Computed values

the Σ19 (532)[1̄11] symmetrical tilt grain boundary in body-centered cubic niobium was studied in r2SCAN (remark: not checked against measurements), where its work of cleaving the perfect crystal on the boundary's planes equals 4.94 J/m².
Within r2SCAN, the Σ17 (410)[001] symmetric tilt grain boundary in rutile TiO2 (remark: not checked against measurements) is found to have a work of cleaving the perfect crystal on the boundary's planes of 2.42 J/m².